Compound, Symmetry, Case, Method, Result
Mg4Ir5Ga3, I-4m2, -, r²SCAN, energy of formation -0.46 eV per atom
CsRbCaSi4, P21/m, start: r²SCAN, G0W0 from r2SCAN, least direct gap by G0W0 from r2SCAN 2.63 eV; excess of the least direct gap over the band gap by G0W0 from r2SCAN 0.12 eV
CsBiO2, "C2/c, No. 15", -, r2SCAN+rVV10, net moment 0.00 μB per atom
V2OSe2, I4/mmm, -, r²SCAN, volume 19.2 Å³ per atom
BaSr3Co4O12, "Pmm2, No. 25", -, r2SCAN+U, net moment 0.00 μB per atom
CsV3O8, "Cm, No. 8", spin polarisation off, r²SCAN, volume 17.4 Å³ per atom
RbHSe, "P4/nmm, No. 129", -, "PBEsol, harmonic", "lowest optical phonon at Γ (negative if imaginary) by PBEsol -254 cm⁻¹; highest phonon at Γ without the LO shift by PBEsol 2176 cm⁻¹; lowest phonon among the waves that double the cell (negative if imaginary) by PBEsol -253 cm⁻¹; most imaginary phonon (negative, or 0 if there is none) by PBEsol -254 cm⁻¹; top of the phonon spectrum by PBEsol 2269 cm⁻¹"
BaZr2O5, "Cmmm, No. 65", -, HSE06, volume 14.3 Å³ per atom
Ca2NF, "I41/amd, No. 141", -, r²SCAN, energy of formation -2.27 eV per atom
Rb2PbF6, Fm-3m, -, HSE06, theoretical band gap 5.62 eV
Th2Ni2In, "P4/mbm, No. 127", -, GGA-PBEsol, energy of formation -0.52 eV per atom
PrMg4Pd2Pb, "I4/mmm, No. 139", -, r²SCAN, energy of formation -0.51 eV per atom